Computed values

At the r²SCAN level, Cs12O2Br5Cl3 [R32, #155] shows an E_mix (ref. Cs6OCl4 and Cs6OBr4, both R-3c) of 5.577 meV atom⁻¹.